| formula | space group | case | method | remark | work function [eV] |
|---|---|---|---|---|---|
| FeIrB | - | slab model of the (100) surface, about 8 Å thick (on the ordered crystal's own axes), with Mn for the outermost Fe | DFT-r2SCAN | - | 4.52 |
| Sc4Ge2O | I4/mmm | (100) surface, 6.2 Å film | DFT-r2SCAN | - | 3.43 |
| ScV$_2$Ga$_4$ | I4/mmm | (101) surface, 4.0 Å film | DFT-PBEsol | - | 4.64 |
| SrAgIn | P-62m | (10-10) surface, 13.5 Å film | DFT-HSE06 | - | 2.57 |
| Fe$_3$Ir | - | slab model of the (100) surface, about 8 Å thick ({0001} on the underlying hexagonal axes), with Ru for the outermost Fe | DFT (LDA) | - | 5.42 |
| TaAuAl | P4/nmm | (001) surface, 8.7 Å film | DFT-HSE06 | doubtful | 4.44 |
| layered perovskite Sr2RuO4 | I4/mmm | (100) surface, 5.7 Å film | DFT-r2SCAN | - | 3.37 |
| MgLaCu2 | P63/mmc | (10-10) surface, 7.9 Å film | DFT-PBEsol | - | 3.11 |
| Zr$_3$As$_2$ | - | slab model of the (001) surface, about 10 Å thick, with Ta for the outermost Zr | WC | - | 3.79 |
| Ba$_3$O | Cmme | (110) surface, 9.0 Å film | DFT-r2SCAN | - | 2.09 |
| CaNi$_4$Sn$_6$ | I-42m | (001) surface, 4.7 Å film | r2SCAN+rVV10 | - | 4.37 |
| CSi7 | C2/m | (100) surface, 7.5 Å film | DFT-PBEsol | - | 4.82 |
| LaPt3Sb | I4mm | (100) surface, 8.3 Å film | DFT-r2SCAN | - | 3.90 |
| Ti4C2SSe | P-6m2 | (11-20) surface, 4.8 Å film | DFT-r2SCAN | - | 3.97 |
| Y2SnC | P63/mmc | (11-20) surface, 3.6 Å film | EV93 | doubtful | 2.19 |
| Ca6NiSb2 | P-62m | (10-10) surface, 14.2 Å film | DFT-PBEsol | - | 2.84 |
| CrPd$_3$Au | C2/c | (001) surface, 4.5 Å film | DFT-PBEsol | not the ground state | 5.16 |
| Ru5Rh | - | (100) film, about 12 Å thick ({10-11} on the underlying hexagonal axes) | HISS | - | 5.14 |
| half-Heusler TiNiSb | - | (110) surface, 12.5 Å film | v2-sregTM | - | 4.42 |
| BaAu$_2$SnSb | I-4m2 | (100) surface, 4.7 Å film | MGGAC | - | 3.59 |
| CaLa$_4$N$_4$ | I4/m | (001) surface, 7.9 Å film | DFT-HSE06 | - | 2.11 |
| D022 MoNi3 | I4/mmm | (100) surface, 3.5 Å film | DFT-HSE06 | - | 4.87 |
| Sr2Ni4GeSi | P-3m1 | (10-10) surface, 3.5 Å film | DFT-HSE06 | - | 3.74 |
| HfTi$_2$V$_2$N$_5$ | I4/mmm | (110) surface, 8.5 Å film | r2SCAN+SOC | - | 2.78 |
| RuNi$_2$Cu | R3m | (11-20) surface, 3.8 Å film | DFT-PBEsol | - | 4.55 |
| BaRuP | P4/nmm | (100) surface, 4.0 Å film | DFT-HSE06 | - | 3.46 |
| CaZr$_4$Zn$_5$ | P4/mmm | (110) surface, 9.5 Å film | r2SCAN+D3(BJ) | - | 3.87 |
| NiCu$_2$Al | R3m | (11-20) surface, 5.2 Å film | DFT-r2SCAN | - | 4.25 |
| Li$_2$CuSn$_2$ | I4$_1$/amd | (001) surface, 9.6 Å film | DFT-r2SCAN | - | 3.87 |
| MoRhCo$_2$ | P3m1 | (11-20) surface, 6.6 Å film | r2SCAN+rVV10 | - | 4.31 |
| W$_5$Ir$_4$Ni | P4/mmm | (110) surface, 7.7 Å film | BEEF-vdW | - | 4.95 |
| Fe2Pt4Ni3 | C2/m | (100) surface, 7.8 Å film | DFT-HSE06 | - | 4.33 |